{"formula": "Ru2Zn2Ge", "sg": "P4/mbm", "xc": "r²SCAN", "reflectivity (450 nm) [%]": 46, "reflectivity (550 nm) [%]": 42, "reflectivity (633 nm) [%]": 46, "reflectivity (650 nm) [%]": 47}
{"formula": "LaZrIn6", "sg": "P4/mmm, tetragonal", "xc": "r²SCAN", "modulus of elasticity in shear [GPa]": 29.0, "Young modulus [GPa]": 75.8, "Poisson ratio (ν)": 0.31, "density [g/cm^3]": 7.74, "bulk modulus B [GPa]": 65.9, "universal anisotropy factor AU": 0.01}
{"formula": "Tl3PbCe3Se8", "sg": "R-3m, rhombohedral", "xc": "r²SCAN+rVV10", "magnetic moment [μB per atom]": 0.00}
{"formula": "Ta4GaSiC2", "sg": "P-6m2, hexagonal", "xc": "r²SCAN", "lightness in the CIE L*a*b* color space": 77, "CIELAB a*": 2, "CIE b*": 7, "CIELAB chroma C*": 7}
{"formula": "MnF2", "sg": "Pa-3, cubic", "xc": "r²SCAN+U", "average net Bader charge per Mn atom [e]": 1.66, "average net Bader charge per F atom [e]": -0.83}
{"formula": "HfZr3As4", "sg": "P3m1, trigonal", "xc": "r²SCAN", "density of electronic states at εF [per eV per atom]": 0.33}
{"formula": "Sc5Te6", "sg": "P-3m1, trigonal", "xc": "r²SCAN+rVV10", "elastic constant C11 [GPa]": 92.5, "elastic constant C12 [GPa]": 30.6, "elastic constant C13 [GPa]": 40.5, "elastic constant C33 [GPa]": 100, "elastic constant C44 [GPa]": 50.9, "elastic constant C14 [GPa]": 0.9}
{"formula": "YHf2Ni9", "sg": "R-3m, rhombohedral", "xc": "r²SCAN", "worst-axis ρ0λ [×10⁻¹⁶ Ω m²]": 20.1, "current spin polarisation P [%]": -4}
{"formula": "EuCuO2", "sg": "R-3m, rhombohedral", "xc": "r²SCAN+U", "density of electronic states at εF [per eV per atom]": 0.12}
{"formula": "HgTcO4F", "sg": "C2/m", "xc": "r²SCAN+rVV10", "5d-projected electron count per Hg site in the occupied bands": 9.8, "occupied Hg 5d band centre relative to the VBM [eV]": -4.20, "4d-projected electron count per Tc site in the occupied bands": 4.2, "occupied Tc 4d band centre relative to the VBM [eV]": -4.80, "2p-projected electron count per O site in the occupied bands": 4.7, "occupied O 2p band centre relative to the VBM [eV]": -2.55}
{"formula": "PdI2Br", "sg": "Pmmn, orthorhombic", "xc": "r²SCAN+rVV10", "reflection dip wavelength λ_dip [nm]": 440, "reflectance at the dip [%]": 36}
{"formula": "K2SrBe2F8", "sg": "R-3m, rhombohedral", "xc": "HSE", "theoretical band-gap energy [eV]": 9.69}
{"formula": "RbGeNbS5", "sg": "P-1", "xc": "r²SCAN+rVV10", "formation enthalpy [eV/atom]": -0.98}
{"formula": "C4H4O2N2", "sg": "P21/c, monoclinic", "xc": "r²SCAN+rVV10", "mh* (∥ a) [m_e]": 1.3, "effective hole mass along the crystallographic c axis [m_e]": 28, "mh* along b [m_e]": 32}
{"formula": "La2AgC2", "sg": "C2/c, monoclinic", "xc": "r²SCAN", "5d-projected electron count per La site in the occupied bands": 2.0, "La 5d-band center vs. EF (occupied states) [eV]": -2.51, "4f-projected electron count per La site in the occupied bands": 0.2, "La 4f-band center vs. EF (occupied states) [eV]": -2.33, "4d-projected electron count per Ag site in the occupied bands": 9.8, "Ag 4d-band center vs. EF (occupied states) [eV]": -4.91}
{"formula": "BaSrPdZn", "sg": "R3m", "xc": "r²SCAN+rVV10", "formation enthalpy [eV/atom]": -0.43}
{"formula": "La2Ir5P2", "sg": "P4/mmm", "xc": "r²SCAN", "real part of the dielectric constant at a wavelength of 633 nm": -1.1, "optical dielectric constant (imaginary part, 633 nm)": 25}
{"formula": "Y2Fe6Ge3", "sg": "P-62m, hexagonal", "xc": "r²SCAN", "Y 4d partial density of states at the Fermi level per eV per Y atom": 0.55, "Fe 3d partial density of states at the Fermi level per eV per Fe atom": 0.59, "Ge 4s partial density of states at the Fermi level per eV per Ge atom": 0.014, "Ge 4p partial density of states at the Fermi level per eV per Ge atom": 0.29}
{"formula": "Y5Al2As", "sg": "I4/mcm, tetragonal", "xc": "r²SCAN", "bare conduction-electron plasma energy Ep [eV]": 1.96, "minimum principal-axis bare plasma energy ħω_p,min [eV]": 1.84, "lowest bulk plasmon energy [eV]": 13.83, "negative of the ratio of the real to the imaginary part of the permittivity at 633 nm": 0.19, "solar absorptance at zero transmittance [%]": 48, "visible transmittance T_vis at a film thickness of 10 nm [%]": 34}
{"formula": "Li2TaNbS4", "sg": "P-6m2, hexagonal", "xc": "r²SCAN", "theoretical band-gap energy [eV]": 0.79}
{"formula": "Y4CuSe2S", "sg": "P2/m, monoclinic", "xc": "r²SCAN", "worst-axis ρ0λ [×10⁻¹⁶ Ω m²]": 30.0}
{"formula": "Y2Ir2Al", "sg": "C2/c, monoclinic", "xc": "r²SCAN", "remark": "metallic, and in good metals electrons carry most of the heat", "K/G": 3.21, "longitudinal sound velocity [km/s]": 4.26, "shear wave velocity [km/s]": 2.00, "vm [km/s]": 2.25, "Debye temperature (ΘD) [K]": 245, "minimum lattice thermal conductivity [W/(m K)]": 0.62}
{"formula": "Mg3Bi", "sg": "Pm-3m, cubic", "xc": "r²SCAN", "reflection dip wavelength λ_dip [nm]": 500, "reflectance at the dip [%]": 57}
{"formula": "K4Au6S5", "sg": "P-62c", "xc": "r²SCAN+rVV10", "slope of Eg versus pressure [meV/GPa]": -42.9, "theoretical volume deformation potential of the band gap aV [eV]": 1.16, "theoretical direct-gap volume deformation potential aV [eV]": 1.16, "bulk modulus B [GPa]": 27.0}